DFT results

a hydrogen-like model (on r2SCAN+rVV10's band mass) gives interstitial Cl in trigonal As2Bi4S3 (space group P-3m1) (remark: a hydrogen-like estimate) a donor depth below Ec of 0.00 eV.

r2SCAN, against HSE06's band edges predicts that interstitial Br in monoclinic Al2Cu2SSe3 (space group C2) has a donor depth below Ec of 1.70 eV, an energy of the defect's acceptor level (E_VBM = 0) of 1.54 eV and a depth of the defect's deepest level from the nearer band edge of 0.92 eV.

r2SCAN+rVV10, against HSE06's band edges predicts that interstitial Co in trigonal Te (space group P3121) has a donor depth below Ec of 0.16 eV and a depth of the defect's deepest level from the nearer band edge of 0.16 eV.

r2SCAN, against HSE06's band edges gives interstitial Ni in orthorhombic F3Y a donor depth below Ec of 3.26 eV, an energy of the defect's acceptor level (E_VBM = 0) of 8.31 eV and a depth of the defect's deepest level from the nearer band edge of 4.71 eV.

r2SCAN, against HSE06's band edges gives C incorporated on the P sublattice in hexagonal AlCa3Na3P4 (space group P63mc) a donor depth below Ec of 1.66 eV, an energy of the defect's acceptor level (E_VBM = 0) of 0.83 eV and a depth of the defect's deepest level from the nearer band edge of 0.83 eV.

r2SCAN, against HSE06's band edges gives Mn incorporated on the Te sublattice in monoclinic O4STe (space group Cc) a donor depth below Ec of 2.83 eV, an energy of the defect's acceptor level (E_VBM = 0) of 1.36 eV, a depth of the defect's deepest level from the nearer band edge of 1.87 eV, a peak emission energy Eem of the defect of 0.94 eV and a classical capture barrier of 0.16 eV.

r2SCAN, against HSE06's band edges predicts that Bi incorporated on the Se sublattice in monoclinic Ag2CdS2Se2Si (space group C2) has a donor depth below Ec of 1.07 eV, an energy of the defect's acceptor level (E_VBM = 0) of 1.44 eV and a depth of the defect's deepest level from the nearer band edge of 0.65 eV.

a hydrogen-like model (on r2SCAN's band mass) gives Sb on Si's site in open-framework Si (Si24) (space group Cmcm) (remark: a hydrogen-like estimate) a donor depth below Ec of 0.03 eV and a depth of the defect's deepest level from the nearer band edge of 0.03 eV.